Computed values

Q: What does rigid-ion Morse (force field) give for AlMg3ScO6 (#160)?
A: The bulk modulus B_0 is 159 GPa.